formula & space group & functional & remark & energy of mixing from Ti and Co in the P63/mmc structure [meV/atom] \\
\hline
TiCo & R-3m & PBEsol & doubtful: it includes the strain energy of another functional's geometry & -383.6 \\